DFT results

According to r2SCAN, Ti4As3 (I-43d, cubic) (face: (1 0 0), rich: As) has a surface formation energy of the most stable termination of the (100) facet at the upper limit of the arsenic chemical potential of 1.05 J m-2.